First-principles data

NiCp2 adsorbed on amorphous SiO2 with 4.1 OH per nm², non-dissociative adsorption, θ = 0.69 nm⁻² by HSE06-D3//r2SCAN+rVV10 (remark: the same calculation in r2SCAN+rVV10 missed its lab check; one small patch, and a learned potential made the glass; the surface is metastable, as it has a lower form) => adsorption energy E_ads (negative = exothermic) -0.94 eV